First-principles data

[PBEsol at r2SCAN's lattice] zinc-blende SiGe [F-43m], complex of B substituting for Ge and a Si vacancy, ordered alloy, q = 0, C3v (remark: may depend on the cell's size and k-points): average distance between the defect B atom and 3 neighboring Si atoms = 2.023 Å